Calculated properties

DFT-PBE run on AuSr [Pm-3m], (221) face finished: specific surface energy = 0.52 J/m^2
DFT-PBE run on Bi3CsLa6 [I4/mmm], (001) face finished: specific surface energy = 0.06 J/m^2
r2SCAN+rVV10 run on O10Pb2Sr2Ti3 [Fmm2], (100) face finished: specific surface energy = 0.41 J/m^2
DFT-r2SCAN run on PaSb [Fm-3m], (100) surface finished: specific surface energy = 0.83 J/m^2
DFT-r2SCAN run on OPdSc3 [Pm-3m], (110) face, alternative termination (remark: perhaps lowered by a distortion) finished: specific surface energy = 1.54 J/m^2
r2SCAN+rVV10 run on CrO5Ti [Cc], (010) face, NM calculation finished: specific surface energy = 0.73 J/m^2
DFT-r2SCAN run on Ir2Lu5 [C2/c], (311) face finished: specific surface energy = 1.30 J/m^2
DFT-PBE run on AuBaGe [P6_3/mmc], (10-13) face finished: specific surface energy = 0.61 J/m^2
DFT-r2SCAN run on PdPt4Si [I4/mcm], (105) surface finished: specific surface energy = 1.68 J/m^2
r2SCAN+rVV10 run on BaI4Li2 [Cccm], (011) face finished: specific surface energy = 0.21 J/m^2
DFT-r2SCAN run on half-Heusler AuPbY, (111) face finished: specific surface energy = 1.15 J/m^2
DFT-r2SCAN run on PPd8 [P4/nmm], (112) face finished: specific surface energy = 1.62 J/m^2
DFT-r2SCAN run on AuHf2 [I4/mmm], (001) face, alternative termination finished: specific surface energy = 1.76 J/m^2
DFT-PBE run on AgCaSb [Pnma], (100) face finished: specific surface energy = 0.63 J/m^2
r2SCAN+rVV10 run on Nb2Sn5 [P-1], (001) face, alternative termination finished: specific surface energy = 0.69 J/m^2
DFT-r2SCAN run on Ho2RhSi3 [P6_3/mmc], (10-12) face finished: specific surface energy = 1.64 J/m^2
DFT-PBE run on Lu2Os [I4/mmm], (001) face finished: specific surface energy = 0.69 J/m^2
r2SCAN+rVV10 run on Cs2O2Sn [Pnma], (101) face finished: specific surface energy = 0.31 J/m^2
DFT-PBE run on A15 Nb3Al [Pm-3n], (111) surface finished: specific surface energy = 2.04 J/m^2
DFT-r2SCAN run on Li2BaPd2 [I4/mmm], (110) surface finished: specific surface energy = 0.70 J/m^2
DFT-PBE run on B2OPt2 [I4/mmm], (112) face finished: specific surface energy = 1.12 J/m^2
r2SCAN+rVV10 run on α-Si3Ta5 [I4/mcm], (110) face finished: specific surface energy = 3.10 J/m^2
r2SCAN+rVV10 run on NaAcTe2 [Fm-3m], (211) surface finished: specific surface energy = 0.51 J/m^2
DFT-PBE run on L12 Cu3Pd, (110) face finished: specific surface energy = 1.54 J/m^2
DFT-r2SCAN run on HfSi2 [Fddd], (100) face finished: specific surface energy = 1.70 J/m^2
r2SCAN+rVV10 run on Cs2PdBr4 [P42/mnm], (112) surface finished: specific surface energy = 0.19 J/m^2
DFT-r2SCAN run on Zr5Al4 [P63/mcm], (11-22) surface finished: specific surface energy = 1.74 J/m^2
r2SCAN+rVV10 run on Ba2Ge [Pnma], (001) surface finished: specific surface energy = 0.55 J/m^2
DFT-r2SCAN run on B2 RuGa [Pm-3m], (110) surface finished: specific surface energy = 1.89 J/m^2
r2SCAN+rVV10 run on perovskite BaZrS3 [Pnma], (101) surface (remark: may be polar) finished: specific surface energy = 0.75 J/m^2
DFT-PBE run on MgHg2 [I4/mmm], (110) surface finished: specific surface energy = 0.26 J/m^2
DFT-r2SCAN run on Ga4Ta [Im-3m], (110) face, alternative termination finished: specific surface energy = 0.98 J/m^2